Simulation summary

When Hf4Zr3IrSi8 (Pm) is calculated with PET-OMat-S (machine-learned potential), the bulk modulus is 149 GPa.
We ran SevenNet-0 (machine-learned potential) on AlGa₂InO₆ (Cm) and found that its bulk modulus is 145 GPa.